Computed values

Within r2SCAN meta-GGA, the Ba-La-In compound Ba5LaIn6 (No. 71) is found to have a mean Bader basin volume (Ba) of 31.4 Å³, a mean Bader basin volume (La) of 27.1 Å³ and a mean Bader basin volume (In) of 43.7 Å³.

Within r2SCAN meta-GGA, aluminium fluoride (AlF3) (No. 204) is found to have a mean Bader basin volume (Al) of 3.0 Å³ and a mean Bader basin volume (F) of 13.5 Å³.